According to DFT (r2SCAN), orthorhombic Al2PtOsLa2 in Pmc2_1, orthorhombic has an atomic volume of 21.4 A^3/atom. At the r²SCAN+U level, monoclinic KCu3Ni3ScP8O28 in P2, monoclinic shows an atomic volume of 11.1 A^3/atom. At the HSEsol level, PbAs2O6 in P-31m shows an atomic volume of 12.4 A^3/atom. At the DFT (r2SCAN) level, monoclinic Al2Te3 in Cc, monoclinic shows an atomic volume of 32.7 A^3/atom.